Computed values

PET-OMat-S (machine-learned potential) predicts that vanadium substituting for Sc in Sc2C (space group P-3m1) (1 in 18) has an energy of substitution of 0.5 eV. r2SCAN+rVV10 gives the Sb_S defect (site 3 of 3) in W3MoS3Te5 (space group P1) (1 in 6) an energy of substitution of 2.2 eV. BEEF-vdW predicts that Ta substituting for Hf in Sc5HfCu4 (space group P4/mmm) (1 in 4) (remark: doubtful: it includes the strain energy of another functional's geometry) has an energy of substitution of 0.4 eV. SG4 gives the Pb_In defect (site 7 of 7) in In7AlSb8 (space group P1) (1 in 14) (remark: doubtful) an energy of substitution of 0.7 eV. r2SCAN+rVV10 predicts that S substituting for Br (4-fold site) in TlSnBr3 (space group Cmcm) (1 in 18) (remark: doubtful) has an energy of substitution of 1.3 eV. DFT (PBEsol) predicts that the Y_Sc defect in CaMgScIn (space group F-43m) (1 in 8) has an energy of substitution of -0.2 eV. DFT (PBEsol) gives the Mo_Ti defect (site 2 of 2) in Ba2LaTi3O9 (space group P2/m) (1 in 6) an energy of substitution of 3.7 eV. rMS-RPBEl predicts that Mo substituting for Cr in FrCrN2 (space group Fd-3m) (1 in 8) (remark: doubtful: it includes the strain energy of another functional's geometry) has an energy of substitution of -0.5 eV. DFT (PBEsol) gives the Sc_Al defect in AlN (space group P4_2/mnm) (1 in 32) an energy of substitution of -0.1 eV. MACE-MPA-0 (machine-learned potential) gives the Sc_In defect in Pd5InSe (space group P4/mmm) (1 in 4) an energy of substitution of -1.5 eV. optB88-vdW predicts that Pt substituting for Au in Ba2AuSn3 (space group Fmmm) (1 in 4) has an energy of substitution of -0.2 eV. DFT (PBEsol) gives the Ti_Gd defect in GdNiO3 (space group R-3c) (1 in 8) an energy of substitution of 1.5 eV. GAM gives the In_Al defect in a sheet of AlAsSiS (1 in 12) (remark: doubtful: it includes the strain energy of another functional's geometry) an energy of substitution of -0.1 eV. r2SCAN meta-GGA predicts that the Cu_Pd defect in Sc2Pd2Ge (space group C2/c) (1 in 12) has an energy of substitution of 1.0 eV. r2SCAN meta-GGA gives the Pb_Zr defect in ZrTi2N3 (space group P-3m1) (1 in 8) an energy of substitution of 7.7 eV. MACE-MPA-0+D3(BJ) (machine-learned potential) predicts that the I_Te defect in Sb2Se2Te (space group R3m) (1 in 7) has an energy of substitution of -0.5 eV. PET-MAD-S 1.6 (machine-learned potential) gives the B_C defect in Ti3TaC (space group C2/m) (1 in 6) an energy of substitution of 1.6 eV. r2SCAN meta-GGA predicts that In substituting for Sc (6-fold site) in Sc8C3NS3 (space group R-3m) (1 in 16) has an energy of substitution of 4.0 eV. r2SCAN meta-GGA gives the Ga_Ge defect (next to 3 Hf and 6 Rh) in HfRhGe (space group P31m) (1 in 9) an energy of substitution of 0.0 eV. r2SCAN meta-GGA gives the As_Si defect in Sr3SiO (space group Pnma) (1 in 8) an energy of substitution of -1.4 eV. PET-OMat-S (machine-learned potential) predicts that the In_Sn defect in Ag6SnSb (space group P4/mmm) (1 in 4) has an energy of substitution of -0.1 eV. r2SCAN meta-GGA predicts that the Ge_Sb defect in Zn2Si2As3Sb (space group C2) (1 in 4) has an energy of substitution of 0.7 eV. optB86b-vdW predicts that vanadium substituting for Ti (site 1 of 2) in h-BaTiO3 (1 in 6) (remark: doubtful: it includes the strain energy of another functional's geometry) has an energy of substitution of 2.3 eV. r2SCAN meta-GGA predicts that the Li_Au defect (site 4 of 5) in Mg3Au12In (space group P4/mmm) (1 in 24) has an energy of substitution of -0.6 eV.